First-principles data

crystal	space group	case	method	work function φ [eV]
orthorhombic BaAl2Ge2(001) surface	Pnma	-	r2SCAN	2.91
Ir2SiB2	I4/mmm	(105) surface	PBE	5.02
monoclinic IrB2(11-1) surface	C2/m	-	r2SCAN+rVV10	5.02
rhombohedral Sr2Ir3Ga(10-11) surface	R-3m	-	r2SCAN	2.56
tetragonal BaPtTl(001) surface	P4/nmm	-	r2SCAN	1.67
orthorhombic MoPt(001) surface	Pmma	-	PBE	5.10
orthorhombic BaPb(010) surface	Cmcm	-	PBE	2.07
hexagonal BaPt2(0001) surface	P6/mmm	-	PBE	1.75
tetragonal NaHf4P5(310) surface	I4/m	-	r2SCAN	3.61
tetragonal CsPd4Al2Te2(001) surface	I4/mmm	-	r2SCAN+rVV10	1.67
CaC2-type LuC2(110) surface	I4/mmm	-	PBE	2.68
Ti5NiSb2	I4/mcm	(100) surface	r2SCAN	3.99
tetragonal GaZrTe(001) surface	P4/nmm	-	r2SCAN+rVV10	4.94
orthorhombic BaRh(010) surface	Cmcm	-	r2SCAN	2.12
monoclinic Ca3Cu2Si2(100) surface	C2/m	-	r2SCAN	2.18
hexagonal BaTaSe3(10-10) surface	P63/mmc	-	PBE	3.25
tetragonal SrIr2Al4(100) surface	I4/mcm	-	r2SCAN	2.69
rhombohedral Ba4Pd11Cd2(0001) surface	R-3m	-	r2SCAN	1.68
hexagonal CsLi2Pt3(0001) surface	P6/mmm	-	PBE	1.91
orthorhombic RhPtGe(001) surface	Pnma	-	r2SCAN	5.09
tetragonal HfIr2Pt(111) surface	P4/mmm	-	r2SCAN	4.99
CsHf3Sb2	P4/mmm	(001) surface	r2SCAN+rVV10	1.88
rock-salt VH(111) surface	-	-	r2SCAN	4.57
rhombohedral TbAlCH(10-17) surface	R-3m	-	r2SCAN	2.06